With r²SCAN, we obtain for ZrTi2Ni3PdAs4 (Pm, monoclinic) a mean Bader basin volume (Zr) of 13.3 Å³, a mean Bader basin volume (Ti) of 10.4 Å³, a mean Bader basin volume (Ni) of 12.7 Å³, a mean Bader basin volume (Pd) of 17.5 Å³ and a mean Bader basin volume (As) of 20.2 Å³.
With r²SCAN, we obtain for NiRh5Zn4 intermetallic (P4/mmm, tetragonal) a plasma frequency of 5.94 eV, a rms Fermi velocity of 5.86 ×10⁵ m/s, a resistivity times mean free path of 8.90 ×10⁻¹⁶ Ω m², a lowest plasma frequency of 4.80 eV, a highest plasma frequency of 6.44 eV and a resistivity times mean free path along best axis of 7.29 ×10⁻¹⁶ Ω m².